Cd2Hg4S3Se3 in Cm, biaxially strained by -0.8% in the (100) plane / DFT (PBEsol) / strain energy E_s: 0.510 meV per atom / average in-plane stress (tensile positive): -0.346 GPa
ordered Ba0.5Ca0.5Se0.5Te0.5 in R3m / PET-MAD-S 1.6 (machine-learned potential) / formation energy from the elements: -2.18 eV/atom